Computed values

With DFT-PBEsol, we obtain for anatase TiO2 ((112) film at +3% biaxial strain, space group C2/c) (remark: not checked against measurements) a deformation energy vs. the unstressed lattice of 42.4 meV per formula unit and an average in-plane normal stress (positive in tension) of 6.6 GPa.